At the r²SCAN+U level, the nickel aluminum fluoride NiAlF₆ (R3̄) (element: Li) shows an average lithium insertion voltage of 6.05 V and a Li intercalation capacity of 130 mAh/g. According to DFT (r2SCAN), CuSnF6 (P-1) (element: Li) has an average lithium insertion voltage of 2.90 V and a Li intercalation capacity of 88 mAh/g. At the r²SCAN+U level, the strontium nickel osmium oxide SrNiOsO₆ (P312) (element: Li) shows an average lithium insertion voltage of 2.84 V and a Li intercalation capacity of 61 mAh/g. According to r²SCAN+U, MnFeF8 (Imm2) (element: Li) has an average lithium insertion voltage of 6.72 V and a Li intercalation capacity of 99 mAh/g. According to r²SCAN+U, the chromium vanadium oxide Cr₂VO₇ (P1) (element: Li) has an average lithium insertion voltage of 3.84 V and a Li intercalation capacity of 98 mAh/g. According to r²SCAN+U, nickel trifluoride (R3̄) (element: Li) has an average lithium insertion voltage of 5.85 V and a Li intercalation capacity of 219 mAh/g. At the DFT (r2SCAN) level, the copper gallium fluoride CuGaF₆ (P4₂nm) (element: Li) shows an average lithium insertion voltage of 5.58 V and a Li intercalation capacity of 105 mAh/g. At the r²SCAN+U level, CoAsO₄ (I4̄) (element: Li) shows an average lithium insertion voltage of 4.44 V and a Li intercalation capacity of 131 mAh/g. According to DFT (r2SCAN), the chromium vanadium oxide CrV₂O₇ (C2/m) (element: Li) has an average lithium insertion voltage of 2.75 V and a Li intercalation capacity of 192 mAh/g. At the r²SCAN+U level, Cr5O12 (Pbcn) (element: Li) shows an average lithium insertion voltage of 3.18 V and a Li intercalation capacity of 29 mAh/g. According to DFT (r2SCAN), CrO₅As (Cc) (element: Li) has an average lithium insertion voltage of 3.24 V and a Li intercalation capacity of 125 mAh/g. According to r²SCAN+U, ferric arsenate (Cmcm) (element: Li) has an average lithium insertion voltage of 3.25 V and a Li intercalation capacity of 133 mAh/g.